First-principles data

HSE06 predicts that Mg2ZnO3 (space group P-6m2) (-1% biaxial strain in the (0001) plane) has a computed minimum direct band gap of 4.232 eV. r2SCAN predicts that FeMn3B2 (space group Fmm2) has a volume per atom of 8 A^3/atom.